Computed values

Crystal & Space group & Functional & Isotropic shear modulus μ (Hill approximation) [GPa] & Polycrystalline Young's modulus (Hill) [GPa] & Elastic stiffness constant C$_{11}$ [GPa] & Elastic stiffness constant C$_{12}$ [GPa] & Elastic stiffness constant C$_{13}$ [GPa] & Elastic stiffness constant C$_{33}$ [GPa] \\
\hline
Ga$_3$CuLa & No. 42 & MACE-MPA-0 (machine-learned potential) & 43.45 & 108.2 & 120.7 & 28.92 & 56.48 & 115.3 \\